DFT results

AgPd (space group P-6m2) | RPA@r2SCAN | formation energy: -0.07 eV/atom
Ba2GaTaO6 (space group Fm-3m) | HSE06 hybrid DFT (remark: doubtful: it includes the strain energy of another functional's geometry) | formation energy: -2.83 eV/atom
Al5In2P7 (space group R3m) | DFT-LDA | computed energy gap: 1.11 eV
AlNiZr2 (space group Pmm2) | HSE06 hybrid DFT | density of states N(E) averaged over approximately E_F ± 0.2 eV: 0.616 states/eV per atom | ⟨v_F⟩: 2.945 10⁵ m/s | G_H: 40.16 GPa | Hill-averaged Young's modulus: 107.6 GPa | ν_H: 0.339 | polycrystalline P-wave velocity: 5.174 km/s
TiHfSi (space group I4/mmm) | mBEEF | density of states N(E) averaged over approximately E_F ± 0.2 eV: 0.846 states/eV per atom
GaBNAs (space group P-6m2), -3% biaxial strain in the (0001) plane, other dimensions held | PET-OMAD-S+D3(BJ) (machine-learned potential) (remark: doubtful: it relaxed to a cell whose proportions differ from the given one's by over 8%) | E(ε) − E(0): 49.86 meV atom⁻¹ | avg. in-plane stress (+ = tension): -19.24 GPa
GaHg2CuTe4 (space group I-42m) | LAK (remark: doubtful: it includes the strain energy of another functional's geometry) | formation energy: -0.18 eV/atom
Sn3SeS5 (space group R3) | HSE06+D3(BJ) | lowest Γ-point phonon frequency excluding acoustic modes (imaginary reported as negative): 72.79 cm⁻¹
ordered BaPdTe0.75Se0.25 (space group Imm2) | HSE06 hybrid DFT | computed energy gap: 0.60 eV
Au2GeSSe2 (space group Cmc2_1) | HISS | computed energy gap: 2.33 eV
ordered AgZnAl0.5In0.5Se3 (space group P1) | r2SCAN meta-GGA | mean atomic volume: 25.1 Å^3/atom
In3Al3P5Bi (space group Cm) | DFT (PBEsol) | lowest Γ-point phonon frequency excluding acoustic modes (imaginary reported as negative): 30.52 cm⁻¹
ordered Si0.5Ge0.5Cl2 (space group Pmn2_1), (100) in-plane biaxial strain of +3% | PET-OMat-S+D3(BJ) (machine-learned potential) (remark: without LO-TO splitting) | maximum zone-center phonon frequency (no LO-TO splitting): 587 cm⁻¹
ZnFeY2O6 (space group R-3), lattice fixed to that of La2FeZnO6 | DFT-LDA | density of states N(E) averaged over approximately E_F ± 0.2 eV: 0.603 states/eV per atom | spin polarization near the Fermi level: -100 % | maximum local spin moment: 1.704 Bohr magnetons
Ga2Zr3Ta (space group Fmm2) | DFT (PBEsol) (remark: without LO-TO splitting) | maximum zone-center phonon frequency (no LO-TO splitting): 259 cm⁻¹
Zn3CuCa2 (space group R-3m) | HSE06 hybrid DFT | compression modulus: 48 GPa
AlPtRuMg (space group F-43m) | PET-OMat-S (machine-learned potential) (remark: without LO-TO splitting) | maximum zone-center phonon frequency (no LO-TO splitting): 335 cm⁻¹
ordered Hf0.5Zr1.5Hg (space group P4mm), lattice fixed to that of HfZr3Pt2 | r2SCAN meta-GGA | ⟨d_NN⟩: 2.930 angstrom | mean bond length between the Hg site and its 8 nearest neighbours: 2.933 angstrom
SnC2N2Se2 (space group P-1) | r2SCAN+rVV10 | lowest Γ-point phonon frequency excluding acoustic modes (imaginary reported as negative): 36.45 cm⁻¹
ZnNiLaSi (space group R3m) | DFT (PBEsol) | lowest Γ-point phonon frequency excluding acoustic modes (imaginary reported as negative): 117.0 cm⁻¹ | basal-plane ρ_e-ph at room temperature: 36.08 μΩ·cm | c-axis electron-phonon resistivity at room temperature: 88.22 μΩ·cm | e-ph coupling constant: 0.704 | mean free path l_e of conduction electrons at room temperature: 4.189 nm
Y4As3S (space group Cmmm) | r2SCAN meta-GGA | mean atomic volume: 23.8 Å^3/atom
In2BP3 (space group I-4m2), +1.5% uniaxial strain along [001] | r2SCAN meta-GGA | E(ε) − E(0): 1.689 meV atom⁻¹ | σ_uniaxial (tensile > 0): 1.844 GPa
CuW4 (space group I4/m) | DFT (PBEsol) | mean atomic volume: 15.0 Å^3/atom
Fe5W3 (space group P4/mmm), P = 1.5 GPa | r2SCAN meta-GGA | density of states N(E) averaged over approximately E_F ± 0.2 eV: 0.517 states/eV per atom | spin polarization near the Fermi level: 14.53 % | maximum local spin moment: 2.459 Bohr magnetons